First-principles data

At the r2SCAN level, Nb₂Cr₄Si₃C₃ (C2/c) shows an average Bader volume per Nb atom of 12.6 Å^3, an average Bader volume per Cr atom of 8.9 Å^3, an average Bader volume per Si atom of 15.1 Å^3 and an average Bader volume per C atom of 9.7 Å^3.

According to r2SCAN, Zn₄OS₃ (P4̄3m) has an average Bader volume per Zn atom of 12.4 Å^3, an average Bader volume per O atom of 14.6 Å^3 and an average Bader volume per S atom of 24.9 Å^3.

At the r²SCAN+U level, BaMnF₅ (barium manganese fluoride) (P2₁2₁2₁) shows an average Bader volume per Ba atom of 23.2 Å^3, an average Bader volume per Mn atom of 7.5 Å^3 and an average Bader volume per F atom of 13.8 Å^3.

According to r2SCAN, Ca2RhIr3Sb4 (P-4m2) has an average Bader volume per Ca atom of 14.3 Å^3, an average Bader volume per Rh atom of 21.2 Å^3, an average Bader volume per Ir atom of 25.7 Å^3 and an average Bader volume per Sb atom of 21.8 Å^3.

At the r2SCAN level, the Y-Rh-Bi compound Y₄RhBi (P2₁/m) shows an average Bader volume per Y atom of 21.3 Å^3, an average Bader volume per Rh atom of 37.9 Å^3 and an average Bader volume per Bi atom of 46.3 Å^3.

According to r2SCAN, Y₅Ag₂Sb (yttrium silver antimonide) (I4/mcm) has an average Bader volume per Y atom of 19.8 Å^3, an average Bader volume per Ag atom of 34.4 Å^3 and an average Bader volume per Sb atom of 44.1 Å^3.

According to r2SCAN, the La-Pd-Al compound La₄PdAl₁₂ (Im3̄m) has an average Bader volume per La atom of 22.5 Å^3, an average Bader volume per Pd atom of 30.6 Å^3 and an average Bader volume per Al atom of 19.7 Å^3.

At the r2SCAN level, ScHfRuZn (P4mm) shows an average Bader volume per Sc atom of 11.1 Å^3, an average Bader volume per Hf atom of 14.3 Å^3, an average Bader volume per Ru atom of 23.7 Å^3 and an average Bader volume per Zn atom of 20.9 Å^3.

At the r2SCAN level, the Cr-Mn-Co compound CrMnCo₂ (P4/mmm) shows an average Bader volume per Cr atom of 10.9 Å^3, an average Bader volume per Mn atom of 11.4 Å^3 and an average Bader volume per Co atom of 12.7 Å^3.

According to r2SCAN, Sr4Mg3Zn (P4/mmm) has an average Bader volume per Sr atom of 24.8 Å^3, an average Bader volume per Mg atom of 46.2 Å^3 and an average Bader volume per Zn atom of 41.2 Å^3.

At the r2SCAN level, the Ti-V-W-Mn compound TiVWMn (F4̄3m) shows an average Bader volume per Ti atom of 9.8 Å^3, an average Bader volume per V atom of 11.5 Å^3, an average Bader volume per W atom of 20.3 Å^3 and an average Bader volume per Mn atom of 14.3 Å^3.

At the r²SCAN+rVV10 level, H₁₄SiC₄N₂F₆ (P1̄) shows an average Bader volume per N atom of 11.3 Å^3, an average Bader volume per H atom of 4.7 Å^3, an average Bader volume per Si atom of 2.3 Å^3, an average Bader volume per C atom of 8.0 Å^3 and an average Bader volume per F atom of 14.4 Å^3.

According to r²SCAN+rVV10, Bi₈AuAsCl₉ (P2₁/c) has an average Bader volume per Bi atom of 27.4 Å^3, an average Bader volume per Au atom of 25.8 Å^3, an average Bader volume per As atom of 25.9 Å^3 and an average Bader volume per Cl atom of 29.5 Å^3.

According to r2SCAN, BaLa₂O₄ (barium lanthanum oxide) (Fd3̄m) has an average Bader volume per Ba atom of 30.3 Å^3, an average Bader volume per La atom of 19.6 Å^3 and an average Bader volume per O atom of 18.7 Å^3.

According to r2SCAN, Heusler AgAuZn₂ has an average Bader volume per Ag atom of 16.9 Å^3, an average Bader volume per Au atom of 21.0 Å^3 and an average Bader volume per Zn atom of 12.1 Å^3.

At the r2SCAN level, Co3S4 (C2/m) shows an average Bader volume per Co atom of 9.9 Å^3 and an average Bader volume per S atom of 16.4 Å^3.

At the r2SCAN level, the La-In-Al compound La₃In₃Al₂ (Cmcm) shows an average Bader volume per La atom of 26.5 Å^3, an average Bader volume per In atom of 32.6 Å^3 and an average Bader volume per Al atom of 22.5 Å^3.

According to r2SCAN, HfIrAl (Cmcm) has an average Bader volume per Hf atom of 13.4 Å^3, an average Bader volume per Ir atom of 29.5 Å^3 and an average Bader volume per Al atom of 8.1 Å^3.

At the r2SCAN level, the Cr-Ru-Al compound CrRu₄Al₃ (P4/mmm) shows an average Bader volume per Cr atom of 9.5 Å^3, an average Bader volume per Ru atom of 20.3 Å^3 and an average Bader volume per Al atom of 5.0 Å^3.

According to r2SCAN, Ca2Au3Zn4Sn (P-4m2) has an average Bader volume per Ca atom of 14.7 Å^3, an average Bader volume per Au atom of 28.2 Å^3, an average Bader volume per Zn atom of 16.5 Å^3 and an average Bader volume per Sn atom of 24.6 Å^3.

At the r2SCAN level, scandium monogermanide (Pnma) shows an average Bader volume per Sc atom of 12.1 Å^3 and an average Bader volume per Ge atom of 26.0 Å^3.

According to r2SCAN, Zr₃CoNiPdAl₃ (P6̄) has an average Bader volume per Zr atom of 14.3 Å^3, an average Bader volume per Co atom of 20.2 Å^3, an average Bader volume per Ni atom of 24.4 Å^3, an average Bader volume per Pd atom of 25.6 Å^3 and an average Bader volume per Al atom of 11.4 Å^3.

At the r²SCAN+U+rVV10 level, MnGe₅Cl₁₂ (C2/m) shows an average Bader volume per Mn atom of 11.4 Å^3, an average Bader volume per Ge atom of 16.3 Å^3 and an average Bader volume per Cl atom of 29.5 Å^3.

At the r2SCAN level, the Zr-Ni-Bi compound Zr₃Ni₄Bi₄ (I4̄2m) shows an average Bader volume per Zr atom of 15.3 Å^3, an average Bader volume per Ni atom of 17.1 Å^3 and an average Bader volume per Bi atom of 30.2 Å^3.